Calculated properties

crystal & symmetry & case & theory & remark & result \\
\hline
TlCu$_{7}$Pd$_{24}$S$_{14}$(001) slab & No. 8 & - & DFT (r2SCAN) & on the TlPd2 side of (001), with the saddle 0.16 eV below the gas & barrier to splitting gaseous H2 in r2SCAN 0 eV \\
CaMg$_{2}$N$_{2}$ (calcium magnesium nitride) & No. 164 & (0001) surface & DFT (r2SCAN) & on (0001), next to Mg and N & barrier to splitting gaseous H2 in r2SCAN 0.3 eV; transition-state energy for splitting H2 in r2SCAN 0.30 eV; energy of H2's fragments side by side in r2SCAN -0.46 eV \\